Computed values

With DFT-HSE06, we obtain for an O vacancy with Mg in place of Hf beside it near the interface of monoclinic HfO2(001) on amorphous SiO2 (0.2 Å from interface 1 in m-HfO₂) (remark: one site in one model; the defect moves or rebonds away from this site; a nearby site is lower; a lower state of another sort isn't counted; involves a charge at which the stack's own anions bond to each other; this method missed its lab check) a height of the +2/0 charge-state transition level above the valence band maximum of monoclinic HfO₂ of 1.97 eV.